DFT results

PBEsol+D3(BJ) run on AlGa5P6 [C222], -2.4% (001) biaxial strain finished: volume = 19.6 Å³ per atom
HSE06 hybrid DFT run on AlGaIn4P6 [Cm], +3% axial strain in the [100] direction finished: calculated smallest direct gap = 1.797 eV
r2SCAN meta-GGA run on Ni4TiGeO8 [F-43m] finished: largest spin moment on one atom = 1.639 μB
vdW-DF run on VNaO2 [C2/m], +1% (001) biaxial strain finished: calculated band gap = 0.00 eV